ωB97X-D3(BJ) run on product complex of the gas-phase protonolysis Al(N(CH3)2)3 + HBr → Al(N(CH3)2)2Br + HN(CH3)2, singlet finished: entropy at 298 K and 1 bar relative to the separated reactants = -135.9 J/(mol K), total Hirshfeld charge on the first reactant's atoms = 0.12 e
ωB97X-D3(BJ) run on the product complex of the gas-phase ligand exchange RuCl2(CO)3 + Al(CH3)3 → Ru(CH3)Cl(CO)3 + Al(CH3)2Cl, singlet finished: entropy at 298 K and 1 bar relative to the separated reactants = -197.4 J/(mol K), Cl-Al distance (additional bond between the two reactants) = 2.28 Å, Cl-Al Mayer bond order (additional bond between the two reactants) = 0.64, total Hirshfeld charge on the first reactant's atoms = 0.15 e
ωB97X-D3(BJ) run on product complex of the gas-phase reaction Al(CH3CH(CH3)O)(CH3)2 + Si(NH2)(OSiH3)3 → Al(CH3CH(CH3)O)(CH3)(NH2) + Si(CH3)(OSiH3)3, singlet; second reactant: a molecular model of an amino group on oxide; surface modeled: silicon oxynitride finished: entropy at 298 K and 1 bar relative to the separated reactants = -253.9 J/(mol K), Al-O distance (additional bond between the two reactants) = 1.88 Å, Al-O Mayer bond order (additional bond between the two reactants) = 0.58, O-Si distance (additional bond between the two reactants) = 1.94 Å, O-Si Mayer bond order (additional bond between the two reactants) = 0.55, total Hirshfeld charge on the first reactant's atoms = 0.23 e
ωB97X-D3(BJ) run on gas-phase adduct of PtCl2(CO) with PH3 preceding oxidative addition to form PtH(PH2)Cl2(CO), singlet finished: entropy at 298 K and 1 bar relative to the separated reactants = -157.6 J/(mol K), Cl-P distance (additional bond between the two reactants) = 2.92 Å, Cl-P Mayer bond order (additional bond between the two reactants) = 0.12, total Hirshfeld charge on the first reactant's atoms = -0.28 e
ωB97X-D3(BJ) run on intermediate of the gas-phase reaction RuCp2 + Si(NH2)(OSiH3)3 → Ru(NH2)Cp + Si(OSiH3)3(cyclo[CHCHCHCHCH]), singlet, with both the old and the new bonds; second reactant: a molecular model of an amino group on oxide; surface modeled: silicon oxynitride finished: entropy at 298 K and 1 bar relative to the separated reactants = -227.1 J/(mol K), total Hirshfeld charge on the first reactant's atoms = 0.35 e
ωB97X-D3(BJ) run on bound product complex of Co(acac)2 reacting with SiH2I2 in the gas phase to Co(acac)I and SiH2IOC(CH3)(CHC(CH3)(O)), quartet; acac: acetylacetonate finished: entropy at 298 K and 1 bar relative to the separated reactants = -174.7 J/(mol K), Co-I distance (additional bond between the two reactants) = 2.63 Å, Co-I Mayer bond order (additional bond between the two reactants) = 0.60, total Hirshfeld charge on the first reactant's atoms = 0.23 e, net spin population on the first reactant's atoms = 2.83
ωB97X-D3(BJ) run on intermediate minimum on the potential energy surface for the gas-phase ligand exchange WO2Cl2 + BBr3 → WO2BrCl + BBr2Cl, singlet, whose only reacting bonds are the old W-Cl and the new W-Br, off the path finished: entropy at 298 K and 1 bar relative to the separated reactants = -170.8 J/(mol K), W-Br distance (additional bond between the two reactants) = 3.12 Å, W-Br Mayer bond order (additional bond between the two reactants) = 0.21, O-B distance (additional bond between the two reactants) = 1.34 Å, O-B Mayer bond order (additional bond between the two reactants) = 1.39, total Hirshfeld charge on the first reactant's atoms = -0.05 e
ωB97X-D3(BJ) run on entrance-channel complex of the gas-phase Hf(NH2)2I2 + NH3 → Hf(NH2)3I + HI protolysis, singlet finished: entropy at 298 K and 1 bar relative to the separated reactants = -148.3 J/(mol K), total Hirshfeld charge on the first reactant's atoms = -0.23 e
ωB97X-D3(BJ) run on the reactant complex of the gas-phase oxidative addition Rh(acac)(CO) + HF → RhH(acac)F(CO), singlet; acac: acetylacetonate finished: entropy at 298 K and 1 bar relative to the separated reactants = -137.2 J/(mol K), total Hirshfeld charge on the first reactant's atoms = -0.06 e
ωB97X-D3(BJ) run on entrance-channel complex of the gas-phase MoO2Br2 + CH3SH → MoO2(CH3S)Br + HBr protolysis, singlet finished: entropy at 298 K and 1 bar relative to the separated reactants = -161.3 J/(mol K), total Hirshfeld charge on the first reactant's atoms = -0.29 e
ωB97X-D3(BJ) run on gas-phase BCl(CH3)2···Al(CH3)3 adduct formed prior to ligand exchange to B(CH3)3 and Al(CH3)2Cl, singlet finished: entropy at 298 K and 1 bar relative to the separated reactants = -159.7 J/(mol K), total Hirshfeld charge on the first reactant's atoms = 0.19 e
ωB97X-D3(BJ) run on reactant complex of the gas-phase oxidative addition Rh(C2H4)2(acac) + HF → RhH(C2H4)2(acac)F, singlet; acac: acetylacetonate finished: entropy at 298 K and 1 bar relative to the separated reactants = -126.3 J/(mol K), O-H distance (additional bond between the two reactants) = 1.58 Å, O-H Mayer bond order (additional bond between the two reactants) = 0.12, total Hirshfeld charge on the first reactant's atoms = 0.14 e